Formula & Symmetry & Theory & Calculated density [g/cm^3] & Nearest-neighbor distance averaged over all atoms [angstrom] & Lattice parameter a [angstrom] & c [angstrom] & Mean nearest-neighbour (NN) distance of niobium for a coordination number of 4 [angstrom] & Mean nearest-neighbour (NN) distance of tantalum for a coordination number of 4 [angstrom] \\
\hline
TaNb2Si2 & P4/mbm, #127 & r2SCAN meta-GGA & 8.913 & 2.531 & 6.707 & 3.503 & 2.634 & 2.641 \\